Formula	Symmetry	Case	Theory	Largest shift of a host atom [Å]
CSi₃	P3m1, No. 156	neutral silicon vacancy defect (next to 1 C), 36-atom host supercell	DFT (r2SCAN)	0.483
NaHF₂	I4/mcm, No. 140	neutral hydrogen self-interstitial, 32-atom host supercell	DFT (r2SCAN)	0.348